Computed values

Task: estimate the r2SCAN ΔSCF result for an O–Zr defect pair (Oᵢ–Zr(In)) in bixbyite In₂O₃ (charge -1, on the In site with 6 O at 2.13 to 2.23 Å, atom: In with 7 O at 2.14 to 2.58 Å, 2.1 Å from the defect) (remark: such values missed their lab check, which had only other elements).
Answer: ΔEB(In 3d) relative to the same site in the perfect lattice -0.55 eV, In 3d BE shift referenced to the mean over In sites in the pristine host -0.54 eV, initial-state In 3d binding-energy shift with respect to the corresponding site in the pristine crystal -0.54 eV and final-state relaxation contribution to the In 3d BE shift from the perfect-lattice value at the same site -0.01 eV

Task: estimate the DD-r2SCAN result for a F–F defect pair (Fᵢ–F(C)) in 4H-SiC (P6₃mc, No. 186) (k configuration on the C sublattice, M(q = +1) = 1 μ_B, M(q = 0) = 0 μ_B) (remark: such barriers missed their lab check, and real ones can be far lower).
Answer: classical activation energy for electron capture at charge +1, from the CC diagram 0.31 eV and Marcus activation energy for electron capture by the defect in charge state +1 0.28 eV

Task: estimate the RPBE//rev-vdW-DF2 result for the reaction Ru(EtCp)2* → Ru(EtCp)* + (EtCp)* on Al/Ru-terminated RuAl(110) (remark: the saddle is mainly another motion than the bond's breaking).
Answer: transition-state level on the energy profile, with the gas-phase reactant as zero 2.70 eV

Q: What does BEEF-vdW on rev-vdW-DF2 geometries give for an ordered monolayer of the thiol C12H10S (R-SH → RS* + ½ H2, R = biphenyl-4-yl) on bare NiAl(110) (remark: this kind of calculation missed its lab check)?
A: The more stable of the coverages 3.46 and 4.33 by energy per molecule is 4.33 molecules/nm².

Q: What does PBEsol on r2SCAN geometries give for Ti on Ni's site in amorphous Ni60Nb40 (mean over sites) (remark: not checked against measurements; a learned potential made the glass; only 2 sites gave a value)?
A: The E_sub with μ_Ti and μ_Ni set to the bulk elements is 0.52 eV.

Task: estimate the hybrid DFT (HSE06) result for a vacancy–Nb defect pair (Va(O)–Nb(Zr)) in m-ZrO₂ (charge 0, spin 1/2, on the O site with 4 Zr at a mean 2.21 Å, about C1 symmetry, nucleus: O with 1 Nb at 2.04 Å and 2 Zr at 2.07 to 2.14 Å, 2.04 Å from the atom with the most spin) (remark: the sign means little, as η is near 1).
Answer: ¹⁷O quadrupole coupling constant -1.49 MHz and asymmetry of the EFG tensor 0.92

Q: What does harmonic transition-state theory on RPBE//rev-vdW-DF2 give for the reaction IrH(PF3)4* → Ir(PF3)4* + H* on Ir(111) precovered with 5.6 CO per nm² (1.61 nm² cell) (remark: the barrier may be too high, as the path starts above the reactants' lowest state; may be too fast, as any rise to the separated fragments isn't counted)?
A: The log10 of the reactive sticking coefficient at 300 °C, neglecting site blocking by the layer is -36.3.

Q: What does r2SCAN on HSE06 geometries give for an O–W defect pair (Oᵢ–W(Hf)) in ordered Hf₀.₅Zr₀.₅O₂ (Pc, No. 7) (polar orthorhombic phase, Hf and Zr in alternate (001) planes, charge -1, spin 1/2, about C1 symmetry, nucleus: O with 1 W at 1.85 Å and 2 Zr at 2.30 to 2.38 Å, part of the defect, 1.85 Å from the atom with the most spin) (remark: in a test radical the isotropic part was over 25% off the all-electron value)?
A: The isotropic part of the ¹⁷O hyperfine tensor is 2.22 MHz and the A_dip(¹⁷O) (A∥ = A_iso + 2A_dip) is 1.86 MHz.

Task: estimate the LAK on r2SCAN geometries result for an O atom (bonded to 1 In and 2 Ga; 3.93 Å from the defect) at an O vacancy holding one H (charge -1; as H on metal; the missing O was bonded to 3 In; nearest metals In at 1.9 Å, In at 2.2 Å, In at 2.2 Å, Zn at 3.5 Å and Zn at 3.5 Å) in amorphous In-Ga-Zn oxide (In:Ga:Zn = 3:1:2) (remark: such values missed their lab check; a learned potential made the glass; it may ionize in a larger cell; metals trap two of the electrons, and in HSE06 such forms are almost never as stable as charge +1; includes a lasting rearrangement of the glass).
Answer: nuclear quadrupole coupling constant C_Q of ¹⁷O 4.35 MHz

Task: estimate the TASK result for N_O + H near the interface of amorphous HfO₂ on amorphous In₂O₃ (at a depth of 0.6 Å in amorphous In₂O₃ from interface 1) (remark: one site in one model; a metastable level in HSE06; the glass itself may hold the carrier; the passivant doesn't stay bonded at the defect; includes a wider rearrangement of the stack; an unsure charge correction; its depth differs with its charge; the same calculation in HSE06 missed its lab check).
Answer: (+6/+5) charge transition level above the VBM of amorphous In₂O₃ 1.72 eV, (+5/+4) charge transition level above the VBM of amorphous In₂O₃ 1.31 eV and (+4/+3) charge transition level above the VBM of amorphous In₂O₃ 1.35 eV

Task: estimate the PBEsol ΔSCF on r2SCAN+rVV10 geometries result for a Si atom (in Cl3Si; bonded to 3 Cl, and to Al of the surface) of the adsorbed product of the step Si2Cl6 → SiCl3* + SiCl3* (SiCl3 = trichlorosilyl) on AlN(101̄0) (clean surface) (adsorbed at an areal density of 1.08/nm²) (remark: not checked against measurements; the product may have lower forms).
Answer: Si 2p3/2 core-level shift with respect to Si bound to 3 Cl and another Si in gaseous Si₂Cl₆ -1.91 eV

Task: estimate the r2SCAN+rVV10 result for the band of the wag of CH2 bonded to C and N (2 modes per cell) at the reacting site after the step O-H* + SiMe3(NC4H8) → O-SiMe2(NC4H8)* + CH4 on a-SiO₂ terminated by OH at an areal density of 4.1 nm⁻² (1.5 nm² surface cell) (remark: such values missed their lab check in r2SCAN+rVV10; one small patch, and a learned potential made the glass; the product may have lower forms).
Answer: harmonic vibrational frequency of the band's lowest mode 1344 cm-1 and harmonic vibrational frequency of the band's highest mode 1366 cm-1

Q: What does r2SCAN+rVV10 give for bare Nb(110) following oxygen adsorption, 4.3 × 10¹⁴ cm⁻² O added (0.92 nm² supercell) (remark: this method missed its lab check on level shifts)?
A: The surface work function is 4.31 eV and the Φ(modified) − Φ(unmodified) is -0.38 eV.

Q: What does transition-state theory on r2SCAN+rVV10 give for the reaction OH* + MeOH → OMe* + H2O (surface group's replacement) on amorphous InGaZnO4 with 6.9 OH per nm² (1.16 nm² cell) (remark: not checked against measurements; one patch of a glass that a learned potential made; the barrier may be largely the molecule's release from another site; the products lie above the transition state)?
A: The base-10 logarithm of the forward reaction rate (s⁻¹ per vacant site) for the gaseous reactant at 1 Torr and 200 °C is 4.4, the base-10 logarithm of the forward reaction rate (s⁻¹ per vacant site) for the gaseous reactant at 1 Torr and 300 °C is 3.6, the base-10 logarithm of the forward reaction rate (s⁻¹ per vacant site) for the gaseous reactant at 1 Torr and 400 °C is 3.1, the log10(k/s⁻¹) from the adsorbed state at 100 °C is 3.8, the log10(k/s⁻¹) from the adsorbed state at 200 °C is 5.4 and the log10(k/s⁻¹) from the adsorbed state at 300 °C is 6.5.

Q: What does rev-vdW-DF2//r2SCAN+rVV10 give for Ta(NMe2)5 adsorbed on a free monolayer of WS2 (molecularly adsorbed at 0.72 per nm²) (remark: not checked against measurements)?
A: The electronic adsorption energy ΔE_ads, exothermic negative is -0.75 eV.

Task: estimate the optB86b-vdW on r2SCAN geometries result for dissolved Sn in Re (P63/mmc) (remark: the same calculation in r2SCAN missed its lab check on differences between solutes).
Answer: equilibrium activation enthalpy of vacancy-assisted diffusion, with its most stable site as the zero of energy 4.73 eV

Q: What does hybrid DFT (HSE06) give for In on Hf's site next to Si on Hf's site in monoclinic HfO2 (P21/c) (charge 0, spin 1/2, about C1 symmetry, nucleus: Si with 5 O at 1.67 to 1.84 Å, part of the defect, 1.73 Å from the atom with the most spin) (remark: a lower, rearranged state exists; the isotropic part lacks core polarization)?
A: The ²⁹Si principal hyperfine coupling constant (smallest in magnitude) is 19.5 MHz, the ²⁹Si hyperfine parameter A2 (principal values ordered by magnitude) is 20.6 MHz and the largest-magnitude principal value of the ²⁹Si hyperfine tensor is 21.2 MHz.

Task: estimate the DFT (r2SCAN) result for a substitutional Na impurity at the Ga site (Na(Ga)) in GaAs (lowest-energy configuration for each charge state) (remark: the spin is unsure).
Answer: E(0/−) - E_VBM 0.09 eV, pressure coefficient of ε(0/-1) − EV -5 meV/GPa and d[EC − ε(0/-1)]/dP 116 meV/GPa

Task: estimate the LAK on r2SCAN geometries result for an O atom (bonded to 2 Ga and 1 Zn; 2.67 Å from the defect) at interstitial H (charge -1; as a hydroxyl; nearest metals Ga at 2.5 Å, Zn at 2.6 Å, Ga at 2.7 Å, Zn at 2.8 Å and Ga at 3.0 Å) in amorphous Ga-Zn oxide (Ga:Zn = 5:1) (remark: such values missed their lab check; a learned potential made the glass; metals trap two of the electrons).
Answer: nuclear quadrupole coupling constant C_Q of ¹⁷O 4.60 MHz

Task: estimate the harmonic transition-state theory on optB88-vdW//rev-vdW-DF2 result for the surface reaction Si₃H₈* → SiH₃SiH₂SiH₂* + H* on CsCl-type RuSi (110), Ru/Si-terminated, carrying 12.3 O per nm² beforehand (supercell area of 0.97 nm²) (remark: the same calculation in rev-vdW-DF2 missed its lab check on clean surfaces' barriers; the layer has a lower arrangement that the search missed; the surface itself rearranges; counts from the reactant's rearranged layer; the search may have missed a lower arrangement of the layer; may include a further rebuilding of the surface; any barrier to entering the layer is left out).
Answer: log10 of the reactive sticking coefficient at 300 °C, neglecting site blocking by the layer -5.6

Task: estimate the LC-ωPBE-D3(BJ)/SMD//B3LYP-D4 result for the HO₂⁻(aq) oxidation of the Si–C bond of the SiC or SiCO cluster model Si(OH)F₂–CH₂SiH₃ (extra explicit H2O: 3, etchant: 1 mol/L, reaction type: multistep oxidation) (remark: this method missed its lab check; the change with temperature is unreliable; B3LYP-D4 and ωB97M-V disagree, so the saddle may be misplaced).
Answer: log₁₀(k_TST/s⁻¹) per bond (80 °C, [etchant] = 1 M) -9.0

Task: estimate the r2SCAN+rVV10 result for a 2-atom Mg cluster on bare InP(110) (lowest flat-lying form) (remark: the flat form isn't level).
Answer: d_min(Mg-Mg) in the cluster 3.12 Å, shortest bond length to surface P 2.45 Å, net Bader charge of the cluster 3.11 e, Σm_Hirshfeld over the cluster atoms (spin only) 0.0 μ_B and adhesion energy relative to the free cluster frozen in its supported geometry (positive = bound) 3.07 eV

Task: estimate the DD-PBE0 result for an O vacancy in amorphous In-La oxide (In:La = 5:1) (mean over sites, Fermi level at the conduction band minimum, against ½O2) (remark: a learned potential made the glass; not checked against measurements; some of its traps are shallow in r2SCAN, and may ionise in a larger cell; at some sites another trap is over 1 eV lower).
Answer: defect formation energy, q = 0 3.70 eV

Q: What does DFT (r2SCAN) give for interstitial He in NiSi2 (Fm-3m) (most stable site, He next to 8 Si and 6 Ni, He taken from He gas) (remark: not checked against measurements)?
A: The solution energy without ZPE correction is 1.76 eV and the E_sol (with ZPE) is 1.88 eV.